Calculated properties

crystal & case & theory & remark & result \\
\hline
free-standing (-101) slab of monoclinic (P21/c) ZrO2 with 8 cation layers & 1 O replaced by 2 F apiece on each surface per 35 Å² cell & r2SCAN on r2SCAN+rVV10 geometries & not checked against measurements & γ_surf (mean of both faces, relative to the crystal and free HF and H2O at 0 K) 0.20 J/m^2; energy with respect to the bulk monoclinic (P21/c) phase and isolated HF and H2O molecules at 0 K 56.7 meV per cation; energy of the exchange reaction between the bare film and HF, evolving H2O, per O replaced by 2 F (negative if exothermic) -2.783 eV; absolute vacuum-level difference between the two surfaces 0.00 eV \\
gas-phase dissociative ionization e⁻ + SiH3(OtBu) → SiH3⁺ + OtBu + 2 e⁻ & - & CCSD(T)//ωB97X-D3(BJ) & not checked against measurements & thermodynamic threshold energy at 0 K 12.89 eV \\
corundum (Al2O3) & C_Al–V_Al, charge -1, spin 1/2, about C1 symmetry, nucleus: O with 4 Al at 1.86 to 2.05 Å, 2.32 Å from the atom with the most spin & HSE & - & a_iso(¹⁷O) -26.5 MHz; ¹⁷O anisotropic hfi parameter (A∥ − a)/2 -21.3 MHz; e²qQ/h for ¹⁷O 3.12 MHz; asymmetry parameter η 0.58; Voronoi atomic spin population ρ 0.121 electrons; Ns↑ − Ns↓ in the atom's PAW sphere 0.004 electrons \\
gaseous YCl3(NHMe2)⁻ & doublet, anion of: trichloro(dimethylamine)yttrium & ωB97X-D3(BJ) & - & length of the shortest bond between central Y and ligand Cl 2.526 Å; max. central atom-ligand distance d(Y-Cl) 2.555 Å; distance between the yttrium and nitrogen atoms 2.555 Å; smallest Cl–Y–Cl valence angle 103 degrees; θ_max(Cl–Y–Cl) 127 degrees; narrowest Cl–Y–N angle 78 degrees \\
amorphous InGaZnO4 (cooled at 3 K/ps) & In atom (with a share of the trapped electrons; neighbours O at 2.13, 2.15, 2.19 and 2.33 Å; nearest metal Ga at 2.73 Å; 4.96 Å from the defect) at an O vacancy holding one H (charge -1; as H on metal; the missing O was bonded to 3 Ga; nearest metals Ga at 1.9 Å, Ga at 2.4 Å, Ga at 2.5 Å, Ga at 2.7 Å and Zn at 3.4 Å) & HSE06 ΔSCF on r2SCAN geometries & not checked against measurements; a learned potential made the glass; it may ionize in a larger cell; metals trap two of the electrons, and in HSE06 such forms are almost never as stable as charge +1; without the cell's charged background, about 0.2 eV higher per unit of positive charge & In 3d XPS binding energy shift vs. the mean over In atoms in the defect-free film -0.38 eV \\
isolated neutral Ca–Cd atom pair & lowest-lying state found, taken as positive with the positive pole at Cd & scalar-relativistic r2SCAN & - & dipole moment at a separation of 2 Å -1.70 D; dipole moment at a separation of 2.2 Å -1.73 D; dipole moment at a separation of 2.4 Å -1.91 D; dipole moment at a separation of 2.6 Å 0.97 D; dipole moment at a separation of 2.8 Å 0.69 D; dipole moment at a separation of 3 Å 0.43 D \\
missing O atom near the interface of amorphous HfO2 with amorphous In2O3 & at a depth of 0.0 Å in amorphous HfO2 from interface 1, with 3 Hf and 1 In nearest neighbors, EF = E_VBM of a-In2O3, relative to molecular O2 & HSE & one site in one model; a lower structure may be missing; not checked against measurements & formation energy, charge state +2 -1.20 eV \\
an interstitial O2 molecule in amorphous In-Zn oxide (In:Zn = 1:3) & at a site beside a void where it rests at charge 0 as a triplet O2 molecule, with O bonded to no metal, and O bonded to Zn at 2.47 Å & HSE & a learned potential made the glass; not checked against measurements, and a related check on crystals missed; one site in one model; includes a lasting rearrangement of the glass & Ec − ε(2-/0) 0.35 eV; Ec − ε(2-/-) 0.20 eV \\
shorted KNbO3 FeCAP (P4mm phase, (001) orientation) with MoO2-terminated SrMoO3(001) on both sides & 17 cation planes thick, ending in KO, cubic perovskite SrMoO3 strained to fit the film, abrupt single-domain model, planes counted from the interface that the polarization points away from & r2SCAN+rVV10 & not checked against measurements & out-of-plane polar shift between the cation and anion sublattices at cation layer 13 0.07 Å; out-of-plane polar shift between the cation and anion sublattices at cation layer 14 0.11 Å; out-of-plane polar shift between the cation and anion sublattices at cation layer 15 0.06 Å; out-of-plane polar shift between the cation and anion sublattices at cation layer 16 0.06 Å; out-of-plane polar shift between the cation and anion sublattices at cation layer 17 0.02 Å \\
F_O in amorphous In-Ga-Zn-O (In:Ga:Zn = 3:1:1) & O site originally coordinated by Zn (2.07 Å) and three In (2.12, 2.16 and 2.22 Å) & r²SCAN & a learned potential made the glass; not checked against measurements; one site in one model & energy of the oxygen vacancy filling reaction with half a molecule of F2 (defect charge 0 unfilled and +1 filled, Fermi level at the conduction band minimum, negative if favoured) -5.12 eV; energy of the oxygen vacancy filling reaction with half a molecule of F2 (defect charge +2 unfilled and +1 filled, Fermi level at the conduction band minimum, negative if favoured) -4.84 eV \\
Fe single atom + V_S(top) + V_S(bottom), same column, in free-standing 1H-MoS2 monolayer & as-landed position, N_sheet = 79 with PBC & HSE06+rVV10 on r2SCAN+rVV10 geometries & - & HOMO energy referenced to vacuum at the atom-bearing face -5.53 eV; ε_LUMO relative to E_vac on the atom's side -4.44 eV \\
MoCl5 adsorbed on α-cristobalite SiO2(101) with 4.9 × 10¹⁴ single silanols per cm² & non-dissociative adsorption, θ = 0.61 nm⁻² & r2SCAN+rVV10 & this method missed its lab check & E_ads (negative for stable adsorption) -0.98 eV \\